Task: estimate the PBE+D3(BJ) result for S in P3221 (+1.5% uniaxial strain along [1-100]).
Answer: lattice constant c 4.423 Å, density 2.260 g/cm³, mean distance to the nearest neighbour 2.084 Å, shortest distance from S to its first shell of neighbours 2.084 Å, longest distance from S to its first shell of neighbours 2.085 Å and mean transverse strain -0.400 %
As measured, unstrained S (native sulfur, orthorhombic, Fddd) has a density of 2.1 g/cm³ (specific gravity).